First-principles data

MnNa2Ge2S6 (Cc, monoclinic); r2SCAN; largest local spin moment inside an integration sphere: 4.18 Bohr magnetons; energy difference E_non-AM − E_AM between the most stable non-altermagnetic and altermagnetic orders: -5.7 meV per magnetic atom
V6FePd (Pm-3); r2SCAN; largest local spin moment inside an integration sphere: 1.96 Bohr magnetons
RhLi5O5 (C2/m, monoclinic); r2SCAN; largest local spin moment inside an integration sphere: 0.95 Bohr magnetons
MnCu2O4 (Fdd2, orthorhombic); r2SCAN+U; largest local spin moment inside an integration sphere: 3.26 Bohr magnetons; mean spin-splitting energy over the uppermost 1 eV of the occupied bands: 0.099 eV; average spin splitting within 1 eV above the conduction band minimum: 0.081 eV; energy difference E_non-AM − E_AM between the most stable non-altermagnetic and altermagnetic orders: 3.9 meV per magnetic atom